HSE06 on r2SCAN geometries run on molybdenum-doped rutile GeO₂ (P42/mnm), 6.25% Ge-site substitution, 2.2×10²¹ cm⁻³, periodic array of neutral dopants, at the undoped r2SCAN lattice, no spin-orbit coupling (remark: not checked against measurements) finished: calculated mean energy of the lowest majority-spin Mo d level in the gap above the valence band edge = 1.01 eV, calculated bottom of the lowest majority-spin Mo d level in the gap (above the valence band edge) = 1.00 eV, calculated upper edge of the lowest majority-spin Mo d gap state, relative to the VBM = 1.03 eV, occupation of the lowest majority-spin Mo d level in the band gap = 100 %, share on Mo of the lowest majority-spin Mo d level in the gap = 78 %